| Compound | Space group | Functional | Result |
|---|---|---|---|
| intermetallic RbMgBi | P4/nmm, no. 129 | HSE | theoretical smallest direct gap 0.923 eV; hole mass (harmonic mean over directions) 0.437 m_e |
| Lu2MoO6 | I-42m | DD-r²SCANH | theoretical widest gap near the Fermi level 6.074 eV; theoretical gap between filled and empty levels 6.074 eV |